First-principles data

[r²SCAN] orthorhombic TiSi2 (space group Cmcm, no. 63), one B atom captured by the Si monovacancy, the lowest of the inequivalent Si sites, B next to 2 Si and 6 Ti: Bader charge of B = -1.52 e, Bader volume of B = 14.6 Å³